Q: What does rev-vdW-DF2 give for the reaction MoH2Cp2* + H* → MoHCp2* + H2* on Si-terminated Mo5Si3(110) (remark: a lower path, on which other bonds change too, may exist)?
A: The Mo–H distance in the transition state, breaking bond is 2.15 Å, the length of the forming H-H bond at the TS is 0.91 Å, the magnitude of the TS imaginary frequency with the slab atoms held fixed is 369 cm^-1, the net QTAIM charge on the adsorbate in the transition state is 0.00 e and the zero-point vibrational energy correction to the forward reaction barrier is -0.06 eV.